Hf at the Cu(111)/Ta₂N(0001) coincidence interface (trigonal Ta₂N, Ta-terminated), substituting on the most compressed Cu site, one solute atom per 0.72 nm², matched at 13:9 surface cells, rotated by 13.9°, Ta₂N strained by -1.2% and -1.2% by r2SCAN meta-GGA (remark: not checked against measurements; an idealized interface, with no sites tried inside the Ta2N) → segregation energy relative to a substitutional site in bulk Cu (negative = favorable segregation) 0.27 eV
Pt at the Cu(111)‖3C-SiC(111) coincidence interface, SiC being Si-terminated, 1 solute per 0.72 nm², 13:9 surface unit cell match, twist angle 13.9°, SiC strain -1.4% and -1.4% by RPBE (remark: not checked against measurements; an idealized interface, with no sites tried inside the SiC) → segregation energy at the preferred site with respect to the substitutional position in bulk Cu (negative = exothermic) -0.49 eV
indium at a Σ = 27 (115)[11̄0] symmetrical tilt boundary in an fcc copper bicrystal, Cu substitutional site, 1.4 Å off the boundary plane, 1 solute/1.00 nm² by r2SCAN meta-GGA (remark: this method missed its lab check) → segregation energy relative to a substitutional site in bulk Cu (negative = favorable segregation) -0.17 eV
Pt at the Cu/SiO₂ coincidence phase boundary, (111) plane of Cu against the O-terminated (0001) plane of α-quartz SiO₂, 1 solute per 0.66 nm², 4:1 surface unit cell match, twist angle 0°, SiO₂ strain 2.8% and 2.8% by r2SCAN meta-GGA (remark: not checked against measurements; an idealized interface, with no sites tried inside the SiO2) → segregation energy at the preferred site with respect to the substitutional position in bulk Cu (negative = exothermic) 0.05 eV
interfacial V in the Cu(111)/N-TaN(0001) coincidence interface (N-terminated TaN, WC structure type), 1 solute per 0.66 nm², 4:3 surface unit cell match, twist angle 30°, TaN strain -0.6% and -0.6% by DFT (PBEsol) (remark: not checked against measurements; an idealized interface, with no sites tried inside the TaN; the two sides sheared, so it depends on the coverage) → segregation energy at the preferred site with respect to the substitutional position in bulk Cu (negative = exothermic) -2.87 eV
silver at the coincidence-lattice interface of copper (111) with the oxygen-terminated (0001) face of α-phase Al₂O₃, 1 solute per 0.72 nm², 13:4 surface unit cell match, twist angle 13.9°, Al₂O₃ strain -4.2% and -4.2% by r2SCAN meta-GGA (remark: not checked against measurements; an idealized interface, with no sites tried inside the Al2O3; the host has moments that may be an artifact) → segregation energy at the preferred site with respect to the substitutional position in bulk Cu (negative = exothermic) -0.14 eV
F at the coincidence interface of Cu(111) with Ti(0001), substituting on the most open Cu site, one solute atom per 0.66 nm², matched at 4:3 surface cells, rotated by 30°, Ti strained by -0.6% and -0.6% by r2SCAN meta-GGA (remark: not checked against measurements; an idealized interface, with no sites tried inside the Ti) → segregation energy relative to a substitutional site in bulk Cu (negative = favorable segregation) -0.94 eV
Li segregant at the N-terminated Cu(111)/TiN(111) coincidence interface, substituting on the most compressed Cu site, one solute atom per 0.66 nm², matched at 4:3 surface cells, rotated by 30°, TiN strained by -2.4% and -2.4% by r2SCAN meta-GGA (remark: not checked against measurements; an idealized interface, with no sites tried inside the TiN) → segregation energy relative to a substitutional site in bulk Cu (negative = favorable segregation) -0.38 eV